{"compound": "GeSi₅N₈", "space_group": "Pm", "system": "Al(Si) (site 4 of 5), 10% Al doping", "method": "GGA-PBEsol", "unit-cell parameter a [Å]": 7.715, "lattice parameter b [Å]": 2.954, "unit-cell parameter c [Å]": 7.730, "doped-site bond distance d_avg, averaged over the 4 nearest neighbours [Å]": 1.823, "ΔV/V (per-atom volumes) [%]": 1.645}
{"compound": "In₃AsSb₂", "space_group": "P-3m1", "system": "Ge(As), 1 out of 4", "method": "GGA-PBEsol", "unit-cell parameter a [Å]": 4.163, "unit-cell parameter c [Å]": 10.31, "doped-site bond distance d_avg, averaged over the 6 nearest neighbours [Å]": 2.854, "ΔV/V (per-atom volumes) [%]": -0.136}